Relaxed structures from a DFT study of Nb on Si's site at the Si core of the 90° Shockley partial in SiC (F-43m)

They can include metastable forms and reference structures, such as a clean host or a free molecule. Learned potentials proposed many of the starting structures, and made any amorphous part.

The defect in the dipole's cell (C288NbSi287, net moment 1 μB), relaxed in r2SCAN:
576
Lattice="15.0888 -15.1411 0.0158 16.9147 15.1411 -0.0209 0 0 12.3218" pbc="T T T"
Si 17.458 -12.286 0.011
C 12.054 -10.414 0.01
Si 13.837 -9.778 0.01
C 8.439 -7.887 0.017
C 13.823 -7.882 0.007
Si 15.608 -7.252 0.006
C 15.645 -5.361 0.006
C 20.928 -5.384 0.006
Si 22.7 -4.788 0.023
Si 6.577 -4.708 0.007
Si 17.434 -4.733 0.003
C 22.754 -2.902 0.024
C 27.843 -2.916 0.007
C 17.544 -2.844 0.001
Si 2.862 -2.197 0.008
C 2.611 -0.309 0.03
C 14.32 -0.302 0.001
Si 0.807 0.322 0.003
Si 6.046 0.358 0.014
C 16.29 2.218 -0.003
C 27.269 2.158 0.005
Si 18.088 2.845 -0.007
Si 29.044 2.83 -0.007
Si 12.834 2.91 0
C 18.156 4.735 0
C 23.549 4.679 0.029
C 12.869 4.773 0.005
Si 25.351 5.328 0.004
Si 14.632 5.384 0.003
Si 19.95 5.353 0.004
C 9.339 7.242 -0.003
C 14.634 7.259 0.005
C 19.96 7.25 0.002
Si 11.102 7.853 0.019
Si 16.398 7.89 0
Si 21.747 7.881 0.006
C 11.079 9.715 0.047
C 16.358 9.776 -0.005
C 21.713 9.781 -0.006
Si 12.825 10.356 0.005
Si 18.12 10.409 -0.008
C 18.021 12.298 -0.016
Si 14.467 12.908 -0.018
Si 10.938 0.52 0.137
Si 23.546 2.755 0.065
Si 24.523 -2.324 0.17
C 25.058 -0.5 0.606
Si 8.835 0.481 1.151
C 26.591 -0.493 1.316
C 9.158 -2.838 1.437
C 13.053 -12.935 1.546
Si 14.814 -12.295 1.55
C 14.738 -10.405 1.549
C 20.032 -10.371 1.531
Si 16.506 -9.771 1.547
C 11.129 -7.886 1.547
C 16.491 -7.884 1.546
C 21.776 -7.886 1.538
Si 12.929 -7.252 1.549
Si 18.262 -7.251 1.544
Si 23.546 -7.294 1.55
C 18.293 -5.369 1.544
C 7.505 -5.344 1.547
C 12.967 -5.346 1.549
Si 20.068 -4.755 1.546
Si 9.306 -4.713 1.507
Si 14.773 -4.723 1.547
C 20.153 -2.87 1.54
Si 16.705 -2.201 1.54
Nb 11.168 -2.117 1.514
C 22.175 -0.383 1.49
C 16.949 -0.314 1.527
Si 18.771 0.312 1.499
Si 30.172 0.313 1.511
C 3.261 2.227 1.533
C 18.967 2.199 1.528
C 8.456 2.301 1.463
C 13.683 2.261 1.541
Si 20.798 2.802 1.534
Si 4.985 2.899 1.516
Si 10.202 2.949 1.523
Si 15.448 2.872 1.541
C 20.844 4.704 1.543
C 26.244 4.665 1.539
C 10.22 4.797 1.538
C 15.506 4.752 1.542
Si 6.699 5.397 1.508
Si 11.989 5.385 1.544
Si 17.281 5.375 1.541
C 22.653 7.236 1.55
C 17.29 7.264 1.541
Si 13.746 7.876 1.547
Si 19.067 7.891 1.54
C 13.71 9.751 1.549
C 19.032 9.786 1.536
Si 15.458 10.396 1.536
Si 20.808 10.426 1.535
C 15.366 12.281 1.524
Si 17.103 12.931 1.523
C 16.885 14.822 1.518
Si 11.132 -9.804 1.552
Si 7.525 -7.255 1.559
C 23.542 -5.446 1.559
Si 25.29 -4.838 1.625
C 3.806 -2.818 1.555
C 14.885 -2.83 1.55
Si 21.927 -2.273 1.554
Si 26.964 -2.329 1.555
Si 5.584 -2.151 1.564
C 5.33 -0.263 1.609
C 11.853 -0.15 1.595
Si 3.476 0.342 1.562
Si 13.574 0.383 1.564
Si 26.27 2.727 1.552
Si 22.649 5.32 1.568
C 11.987 7.246 1.556
C 25.263 -2.995 1.715
C 24.386 2.107 1.657
Si 23.923 0.232 1.869
C 9.132 -0.322 2.865
Si 8.526 -2.14 3.029
C 29.277 -0.335 3.011
Si 21.346 0.268 3.019
Si 27.402 0.265 2.963
Si 7.585 2.937 3.011
C 7.583 4.794 3.041
C 15.715 -12.926 3.088
Si 17.465 -12.287 3.092
C 12.051 -10.422 3.089
C 17.396 -10.403 3.086
Si 13.834 -9.781 3.087
Si 19.151 -9.763 3.08
C 8.438 -7.889 3.096
C 13.823 -7.885 3.087
C 19.132 -7.89 3.082
Si 15.607 -7.254 3.085
Si 20.896 -7.277 3.08
Si 10.234 -7.233 3.085
C 15.645 -5.363 3.085
C 20.904 -5.419 3.085
C 10.248 -5.304 3.069
Si 22.669 -4.847 3.092
Si 6.631 -4.655 3.095
Si 12.083 -4.699 3.089
Si 17.433 -4.734 3.084
C 22.678 -3.02 3.09
C 27.846 -2.902 3.102
C 17.54 -2.846 3.082
C 6.599 -2.681 3.105
Si 2.856 -2.2 3.09
Si 14.043 -2.178 3.1
Si 19.33 -2.224 3.078
C 2.621 -0.308 3.087
C 14.327 -0.297 3.12
C 19.554 -0.335 3.057
Si 0.82 0.323 3.07
Si 16.126 0.329 3.091
Si 10.894 0.377 3.098
C 16.298 2.218 3.08
C 21.662 2.156 3.097
C 27.244 2.164 3.065
C 5.829 2.342 3.067
C 11.021 2.261 3.067
Si 18.095 2.843 3.075
Si 29.033 2.82 3.06
Si 12.802 2.868 3.076
C 12.849 4.745 3.084
C 18.162 4.737 3.079
C 23.546 4.678 3.129
Si 25.352 5.325 3.087
Si 9.343 5.4 3.073
Si 14.622 5.37 3.082
Si 19.957 5.356 3.083
C 14.628 7.249 3.086
C 9.337 7.252 3.082
C 19.971 7.262 3.08
Si 11.106 7.848 3.102
Si 16.394 7.885 3.081
Si 21.763 7.898 3.085
C 11.089 9.7 3.129
C 16.355 9.771 3.077
C 21.746 9.822 3.077
Si 12.824 10.359 3.095
Si 18.117 10.406 3.074
C 18.017 12.295 3.065
Si 14.462 12.917 3.056
C 12.211 -2.806 3.196
Si 6.023 0.49 3.207
Si 23.535 2.756 3.186
Si 24.358 -2.348 3.267
C 23.847 -0.514 3.731
Si 8.133 0.489 4.238
C 22.309 -0.503 4.405
C 26.734 -0.38 4.548
C 8.448 2.307 4.544
C 13.038 -12.938 4.622
Si 14.809 -12.3 4.627
C 14.735 -10.41 4.628
C 20.031 -10.368 4.628
Si 11.15 -9.782 4.63
Si 16.504 -9.774 4.627
C 11.139 -7.875 4.624
C 16.488 -7.887 4.626
C 21.778 -7.884 4.62
Si 12.935 -7.25 4.628
Si 18.259 -7.256 4.622
Si 23.546 -7.284 4.637
Si 7.54 -7.236 4.637
C 12.97 -5.356 4.627
C 18.288 -5.377 4.624
C 23.543 -5.429 4.645
C 7.542 -5.305 4.633
Si 20.062 -4.769 4.623
Si 9.359 -4.667 4.625
Si 14.775 -4.727 4.625
C 20.139 -2.894 4.621
C 3.791 -2.834 4.628
C 14.9 -2.837 4.632
C 9.39 -2.74 4.618
Si 21.909 -2.329 4.612
Si 26.958 -2.272 4.632
Si 5.553 -2.151 4.635
Si 16.709 -2.203 4.626
C 16.954 -0.317 4.626
Si 3.42 0.335 4.644
Si 18.753 0.315 4.606
Si 30.152 0.31 4.57
C 3.256 2.228 4.62
C 13.643 2.228 4.622
C 18.956 2.206 4.619
Si 20.78 2.819 4.622
Si 26.34 2.806 4.638
Si 4.982 2.905 4.618
Si 10.198 2.911 4.602
Si 15.43 2.851 4.618
C 15.495 4.738 4.622
C 20.841 4.72 4.628
C 26.28 4.71 4.623
C 10.215 4.773 4.611
Si 22.648 5.339 4.649
Si 6.7 5.395 4.592
Si 11.984 5.375 4.627
Si 17.276 5.366 4.619
C 11.985 7.239 4.639
C 17.286 7.256 4.62
C 22.661 7.257 4.63
Si 13.746 7.87 4.627
Si 19.066 7.885 4.621
C 13.713 9.743 4.628
C 19.029 9.779 4.614
Si 15.458 10.397 4.616
Si 20.804 10.419 4.616
C 15.365 12.287 4.602
Si 17.104 12.932 4.602
C 16.887 14.824 4.583
Si 25.299 -4.826 4.684
C 25.278 -2.975 4.739
Si 11.301 -2.141 4.684
C 5.167 -0.284 4.677
C 11.585 -0.255 4.702
Si 13.451 0.347 4.65
C 24.559 2.141 4.742
Si 24.99 0.258 4.954
C 7.831 -0.288 5.956
Si 21.519 0.259 6.049
Si 8.312 -2.143 6.095
C 19.643 -0.339 6.104
C 29.36 -0.339 6.126
Si 27.567 0.264 6.082
C 21.694 2.157 6.139
C 5.877 2.253 6.143
Si 7.592 2.927 6.098
C 7.581 4.784 6.125
Si 9.344 5.39 6.148
C 18.022 12.298 6.147
Si 14.467 12.908 6.143
C 15.709 -12.927 6.169
Si 17.459 -12.286 6.171
C 12.055 -10.415 6.171
C 17.395 -10.399 6.167
Si 13.838 -9.779 6.171
Si 19.149 -9.746 6.161
C 8.442 -7.881 6.178
C 13.824 -7.885 6.168
C 19.138 -7.872 6.163
Si 15.608 -7.254 6.167
Si 20.907 -7.258 6.161
Si 10.24 -7.24 6.165
C 15.646 -5.363 6.167
C 20.928 -5.384 6.166
C 10.269 -5.328 6.152
Si 22.7 -4.787 6.183
Si 6.595 -4.696 6.173
Si 12.089 -4.713 6.166
Si 17.434 -4.735 6.165
C 22.755 -2.902 6.184
C 27.843 -2.916 6.168
C 6.515 -2.806 6.167
C 12.195 -2.821 6.184
C 17.547 -2.846 6.164
Si 2.864 -2.197 6.173
Si 14.038 -2.195 6.167
Si 19.344 -2.222 6.154
C 2.615 -0.309 6.19
C 14.301 -0.311 6.168
Si 0.809 0.322 6.163
Si 16.101 0.325 6.154
Si 6.054 0.359 6.174
C 16.283 2.213 6.16
C 27.269 2.158 6.166
C 11.075 2.354 6.156
Si 18.084 2.844 6.156
Si 23.547 2.756 6.227
Si 29.044 2.83 6.154
Si 12.828 2.904 6.162
C 18.155 4.734 6.162
C 23.55 4.682 6.19
C 12.868 4.768 6.167
Si 25.352 5.331 6.166
Si 14.63 5.38 6.164
Si 19.951 5.355 6.166
C 9.338 7.243 6.158
C 14.634 7.257 6.167
C 19.964 7.253 6.163
Si 11.102 7.853 6.181
Si 16.398 7.889 6.161
Si 21.753 7.887 6.168
C 11.079 9.716 6.208
C 16.358 9.775 6.157
C 21.725 9.788 6.157
Si 12.824 10.356 6.166
Si 18.121 10.409 6.154
Si 24.524 -2.324 6.331
Si 10.921 0.511 6.303
C 25.058 -0.5 6.766
Si 8.818 0.504 7.325
C 26.591 -0.493 7.477
C 9.406 -2.732 7.611
C 8.451 2.317 7.625
C 13.053 -12.935 7.707
Si 14.815 -12.296 7.71
C 14.74 -10.408 7.709
C 20.032 -10.369 7.69
Si 11.132 -9.803 7.713
Si 16.507 -9.772 7.708
C 11.13 -7.886 7.708
C 16.492 -7.885 7.706
C 21.776 -7.885 7.698
Si 12.931 -7.254 7.709
Si 18.263 -7.253 7.704
Si 23.545 -7.293 7.711
Si 7.543 -7.23 7.72
C 12.968 -5.353 7.709
C 18.294 -5.371 7.704
C 23.541 -5.445 7.72
C 7.546 -5.297 7.709
Si 20.069 -4.756 7.706
Si 9.365 -4.66 7.67
Si 14.774 -4.729 7.708
C 20.156 -2.871 7.701
C 3.817 -2.813 7.715
C 14.885 -2.836 7.71
Si 21.928 -2.273 7.715
Si 26.964 -2.329 7.716
Si 16.703 -2.204 7.701
Si 5.603 -2.146 7.728
Si 11.337 -2.147 7.691
C 22.177 -0.383 7.65
C 16.944 -0.317 7.688
Si 3.48 0.343 7.722
Si 13.506 0.332 7.721
Si 18.769 0.311 7.66
Si 30.172 0.312 7.671
C 3.261 2.228 7.693
C 13.651 2.223 7.703
C 18.965 2.2 7.689
Si 26.271 2.728 7.713
Si 20.799 2.805 7.695
Si 4.984 2.902 7.676
Si 15.429 2.852 7.702
Si 10.201 2.952 7.686
C 15.496 4.739 7.704
C 20.848 4.71 7.704
C 26.245 4.667 7.7
C 10.219 4.799 7.699
Si 22.655 5.329 7.729
Si 6.698 5.398 7.667
Si 11.989 5.383 7.706
Si 17.276 5.369 7.702
C 11.987 7.245 7.717
C 17.288 7.26 7.702
C 22.666 7.253 7.71
Si 13.745 7.874 7.708
Si 19.068 7.891 7.701
C 13.71 9.75 7.709
C 19.036 9.787 7.697
Si 15.458 10.396 7.697
Si 20.815 10.431 7.696
C 15.365 12.281 7.684
Si 17.101 12.931 7.683
C 16.885 14.822 7.678
Si 25.29 -4.837 7.786
C 5.336 -0.258 7.77
C 11.761 -0.293 7.753
C 24.387 2.107 7.818
C 25.263 -2.994 7.876
Si 23.924 0.232 8.03
C 9.096 -0.276 9.054
Si 27.402 0.265 9.124
C 15.715 -12.926 9.249
C 12.051 -10.422 9.249
C 17.396 -10.403 9.247
Si 13.836 -9.784 9.247
Si 19.151 -9.762 9.241
C 13.825 -7.89 9.246
C 19.132 -7.89 9.244
Si 15.609 -7.257 9.246
Si 20.896 -7.277 9.241
Si 10.236 -7.23 9.245
C 15.647 -5.366 9.246
C 20.905 -5.419 9.246
C 10.254 -5.301 9.233
Si 12.08 -4.705 9.246
Si 17.434 -4.736 9.244
C 12.167 -2.805 9.243
C 17.544 -2.848 9.239
Si 2.854 -2.199 9.245
Si 19.333 -2.225 9.237
Si 8.596 -2.103 9.182
C 2.62 -0.307 9.245
C 19.555 -0.336 9.216
C 29.277 -0.335 9.171
Si 0.82 0.323 9.23
Si 16.114 0.325 9.246
Si 21.347 0.268 9.179
C 11.017 2.244 9.22
C 16.291 2.214 9.239
C 27.245 2.163 9.225
C 5.823 2.349 9.228
Si 18.092 2.842 9.234
Si 29.033 2.819 9.221
Si 7.579 2.944 9.175
Si 12.793 2.859 9.237
C 12.847 4.739 9.244
C 18.16 4.736 9.239
C 7.58 4.799 9.203
Si 25.353 5.328 9.248
Si 9.341 5.402 9.233
Si 14.619 5.365 9.243
Si 19.957 5.358 9.243
C 14.627 7.246 9.246
C 9.336 7.255 9.243
C 19.975 7.264 9.241
Si 16.393 7.883 9.241
Si 21.769 7.905 9.246
C 16.354 9.77 9.237
C 21.757 9.829 9.236
Si 18.117 10.406 9.233
C 18.015 12.295 9.223
Si 14.461 12.917 9.216
Si 17.465 -12.287 9.252
C 8.441 -7.884 9.257
Si 22.669 -4.846 9.253
Si 6.647 -4.637 9.254
C 22.678 -3.02 9.251
C 27.846 -2.902 9.263
C 6.636 -2.67 9.251
Si 14.032 -2.188 9.251
C 14.306 -0.304 9.272
Si 10.869 0.356 9.252
C 21.663 2.157 9.257
Si 23.536 2.757 9.346
C 23.547 4.682 9.29
Si 11.105 7.849 9.263
C 11.088 9.701 9.29
Si 12.824 10.359 9.255
Si 24.358 -2.348 9.428
Si 6.013 0.498 9.374
C 23.848 -0.514 9.892
Si 8.106 0.506 10.411
C 22.309 -0.503 10.566
C 26.734 -0.38 10.709
Si 30.152 0.31 10.731
C 8.441 2.316 10.71
C 16.886 14.825 10.744
C 13.038 -12.938 10.783
Si 14.809 -12.3 10.788
C 14.735 -10.41 10.79
C 20.03 -10.366 10.791
Si 11.15 -9.782 10.79
Si 16.504 -9.775 10.788
C 11.139 -7.875 10.784
C 16.489 -7.887 10.788
C 21.778 -7.883 10.782
Si 12.936 -7.253 10.783
Si 18.259 -7.256 10.784
Si 23.546 -7.284 10.799
Si 7.541 -7.234 10.798
C 12.972 -5.361 10.777
C 18.288 -5.377 10.786
C 23.543 -5.429 10.806
C 7.543 -5.302 10.795
Si 20.062 -4.769 10.784
Si 25.299 -4.826 10.845
Si 9.36 -4.663 10.786
Si 14.776 -4.727 10.785
C 20.139 -2.894 10.782
C 3.785 -2.834 10.777
C 14.902 -2.836 10.779
C 9.392 -2.733 10.785
Si 21.909 -2.329 10.773
Si 26.958 -2.272 10.793
Si 16.711 -2.203 10.779
Si 5.545 -2.15 10.778
Si 11.301 -2.142 10.78
C 5.157 -0.284 10.839
C 16.953 -0.317 10.779
Si 3.414 0.335 10.805
Si 13.451 0.347 10.808
Si 18.752 0.315 10.762
C 3.253 2.228 10.782
C 13.642 2.228 10.782
C 18.956 2.206 10.777
Si 20.78 2.819 10.781
Si 26.34 2.806 10.798
Si 4.979 2.907 10.78
Si 10.194 2.909 10.755
Si 15.43 2.851 10.778
C 15.494 4.738 10.782
C 20.841 4.72 10.788
C 26.28 4.71 10.782
C 10.214 4.773 10.767
Si 22.648 5.339 10.81
Si 6.7 5.396 10.755
Si 11.983 5.374 10.786
Si 17.275 5.366 10.78
C 11.985 7.239 10.798
C 17.286 7.256 10.78
C 22.661 7.258 10.791
Si 13.745 7.869 10.787
Si 19.065 7.885 10.78
C 13.713 9.743 10.788
C 19.027 9.778 10.773
Si 15.458 10.397 10.776
Si 20.803 10.419 10.772
C 15.364 12.287 10.762
Si 17.104 12.932 10.761
C 25.278 -2.975 10.901
C 11.591 -0.258 10.851
C 24.559 2.141 10.902
Si 24.99 0.258 11.115
C 7.819 -0.292 12.121
C 12.252 -2.841 12.233
Si 8.241 -2.16 12.241
Si 21.519 0.258 12.209
Si 27.567 0.264 12.242
C 15.708 -12.927 12.331
C 17.395 -10.398 12.329
Si 19.149 -9.745 12.324
C 19.137 -7.872 12.325
Si 20.907 -7.257 12.323
Si 10.239 -7.244 12.325
C 10.265 -5.33 12.314
Si 12.095 -4.721 12.321
C 6.467 -2.816 12.307
Si 14.058 -2.186 12.32
Si 19.342 -2.221 12.314
C 19.642 -0.338 12.263
C 29.36 -0.339 12.287
Si 16.113 0.329 12.31
C 21.694 2.156 12.299
C 5.874 2.253 12.305
C 11.075 2.365 12.307
Si 7.591 2.926 12.264
C 7.58 4.784 12.289
Si 9.344 5.388 12.308
